Computed values

Q: What does PBEsol ΔSCF on r2SCAN+rVV10 geometries give for a surface Ir atom (bonded to 9 Ir, and to O and Ru of the adsorbate; 0.1 Å above the adsorbate-free surface's top heavy atom) beside reacted RuO4 (split into O3Ru (on Ir) and O (on Ir)) on adsorbate-free Ir(111) (adsorbate coverage of 0.98 per nm²) (remark: its lab check passed, but had no case like this; other products may be lower)?
A: The Ir 4f7/2 BE (vs. EF, one-point calibration to experiment) is 60.71 eV and the Ir 4f7/2 chemical shift referenced to the substrate's own Ir 4f7/2 line is -0.09 eV.